Calculated properties

According to LDA, TaGeSi(010) surface (space group Fdd2) (4.4 Å thick film) has a γ_surf of 2.1 J/m^2.

At the CHGNet 0.3.0 (machine-learned potential) level, Zn2SSe(11-20) surface (space group R3m) (3.9 Å thick film) shows a γ_surf of 0.2 J/m^2.

According to r²SCAN, Ni2ZnGa(110) surface (space group P4/mmm) (6.1 Å thick film) (remark: doubtful: it includes the strain energy of another functional's geometry) has a γ_surf of 1.4 J/m^2.

At the MS2 level, hexagonal close-packed Al(10-10) surface (4.9 Å thick film) (remark: doubtful: it includes the strain energy of another functional's geometry) shows a γ_surf of 0.9 J/m^2. As measured, Al (fcc, Fm-3m) has a mean surface energy of 1.1 J/m².

At the LDA level, Ni2AuAg(010) surface (space group C2/m) (4.2 Å thick film) (remark: doubtful: it includes the strain energy of another functional's geometry) shows a γ_surf of 2.0 J/m^2.

At the PET-OMat-S (machine-learned potential) level, cubic SrCl2(111) surface (4.0 Å thick film) shows a γ_surf of 0.2 J/m^2.

According to PBEsol, the (10-10) surface of Pd3PtTe4 (space group P-3m1) (10.8 Å film) has a γ_surf of 0.6 J/m^2.

At the PBE level, MoSi2-type Au2Al(001) surface (8.7 Å thick film) (remark: doubtful: it includes the strain energy of another functional's geometry) shows a γ_surf of 1.1 J/m^2.